Computed values

ordered In0.5Ga0.5S0.5Se0.5 (R3m, #160), I atom occupying a S lattice site (I_{S}) (next to 3 In), 1 in 8 by rev-vdW-DF2 (remark: doubtful) → calculated widest band gap in the vicinity of the Fermi level 0.453 eV
chalcopyrite CGSe, (110) facet, 6.0 Å film by RPBE → EA 4.4 eV; vs observed: CuGaSe2 (I-42d): electron affinity = 4 eV